Calculated properties

Task: estimate the r2SCAN+rVV10 with HSE06 band edges result for a native lanthanum interstitial in lanthanum sulfide La2S3 in Pnma, No. 62 (remark: further charges may be stable).
Answer: (3+/2+) defect level above the top of the valence band 1.56 eV, (3+/2+) defect level below the bottom of the conduction band 0.17 eV, (2+/+) defect level above the top of the valence band 1.65 eV, (2+/+) defect level below the bottom of the conduction band 0.08 eV, (+/0) defect level above the top of the valence band 1.71 eV and (+/0) defect level below the bottom of the conduction band 0.02 eV

Q: What does r²SCAN give for the (10-14) surface of zinc tin fluoride ZnSnF6 in R-3, No. 148 (terminated by a half layer of F over a half layer of F and ZnSnF2)?
A: The theoretical E_gap at the surface is 3.85 eV.

Q: What does r2SCAN+rVV10 with HSE06 band edges give for a calcium-site vacancy in SrCaMgSbAs in Cmc21, No. 36 (remark: further charges may be stable)?
A: The luminescence band width at 300 K for capture of an electron by the defect with charge +2 is 0.37 eV.

Task: estimate the DD-RSH-CAM result for a selenium antisite on the molybdenum site in 2H-MoSe2 (remark: further charges may be stable; The perfect crystal gains by a distortion that a defect or a carrier set off in another calculation, so it is probably unstable at 0 K, and these numbers are for the undistorted form).
Answer: (0/-) defect level above the top of the valence band 0.73 eV and (0/-) defect level below the bottom of the conduction band 0.72 eV

Q: What does r²SCAN give for the (0001) surface of strontium iridium phosphide SrIr2P2 in P3221, No. 154 (terminated by P over SrIr and, on the other side, terminated by Ir over P)?
A: The γ_avg is 1.46 J/m2 and the mean direction-averaged surface stress (tensile positive) is 0.6 N/m.

Q: What does r2SCAN+rVV10 give for Ta2CSe2 in P-3m1, No. 164?
A: The volume per atom is 17 A^3/atom.

Task: estimate the r2SCAN with HSE06 band edges result for magnesium substituting for copper in KCu4AsS4 in P21, No. 4 (at (0.42, 0.12, 0.87), Wyckoff 2a).
Answer: number of unpaired electrons in the +1 charge state 0.00, number of unpaired electrons in the 0 charge state 1 and number of unpaired electrons in the -1 charge state 0.00

Q: What does HSE06 give for Tm on Cs's site in CsTmS2 in R-3m (remark: 4f levels left out)?
A: The (2+/+) defect level above the top of the valence band is 2.32 eV and the (2+/+) defect level below the bottom of the conduction band is 0.68 eV.

Q: What does r²SCAN give for the (013) surface of cobalt nickel silicide CoNiSi in Pnma, No. 62 (terminated by CoNiSi over CoNiSi)?
A: The outward shift δz of outer Ni atoms with respect to mid-slab is -0.02 angstrom, the outward shift δz of outer Si atoms with respect to mid-slab is 0.00 angstrom and the outward shift δz of outer Co atoms with respect to mid-slab is -0.15 angstrom.

Q: What does r²SCAN give for the (001) surface of scandium hafnium nitride Sc5HfN4 in C2/m, No. 12 (terminated by a half layer of Sc over Sc and N)?
A: The workfunction is 3.5 eV.

Q: What does r²SCAN give for the (0001) surface of magnesium rhodium fluoride MgRhF6 in R-3, No. 148 (terminated by a half layer of Mg over 3 F)?
A: The sphere-integrated magnetisation of the outermost rhodium atoms is 0.54 μ_B.

Task: estimate the r2SCAN with HSE06 band edges result for antimony substituting for germanium in chalcopyrite ZnGeP2 in I-42d, No. 122.
Answer: zero-phonon line for hole capture in charge state 0 1.43 eV, lattice reorganization energy λ (h⁺ capture, initial q = 0) 0.32 eV, avg. phonon energy (h⁺ capture at q = 0) 30 meV, lower limit on the Huang–Rhys factor for hole capture by a center of charge 0 10.5, classical activation energy for non-radiative capture of a hole by the defect with charge 0 0.97 eV and luminescence peak if a centre of charge 0 captures a hole radiatively 1.11 eV